Calculated properties

compound  symmetry  case  theory  remark  highest zone-center phonon frequency [cm⁻¹]
Y$_{3}$TaO$_{7}$  Cmmm  -  SevenNet-l3i5 (machine-learned potential)  without LO-TO splitting  725
RhO$_{2}$  -  two-dimensional crystal, isotropic in-plane strain of +1%  PET-OMat-S (machine-learned potential)  without LO-TO splitting  506
SnPbSi$_{6}$  P$\bar{4}$2m  -  PBE  without LO-TO splitting  434
AgCuAl  P3m1  6 GPa  r2SCAN  without LO-TO splitting  319
PbTi$_{2}$SiO$_{6}$  P4mm  -  PBEsol  without LO-TO splitting  830
alpha-Ti  P6$_{3}$/mmc  under uniaxial strain of +1.5% in the [0001] direction  GFN1-xTB (tight binding)  without LO-TO splitting  300
hcp Cu  -  under biaxial strain of +2.4% in the (11$\bar{2}$0) plane  PET-OMat-S (machine-learned potential)  without LO-TO splitting  219
ordered Sc$_{0.6}$Al$_{0.4}$N  C2/m  -  MACE-MPA-0 (machine-learned potential)  without LO-TO splitting  639